DFT results

r2SCAN gives N at the (20-21)[1-210] symmetric tilt boundary in hexagonal close-packed Ru (solute coverage of 1.39 nm⁻²) (remark: this method missed its lab check) a segregation energy from its most stable site in bulk Ru (negative if bound) (most stable site) of -1.26 eV.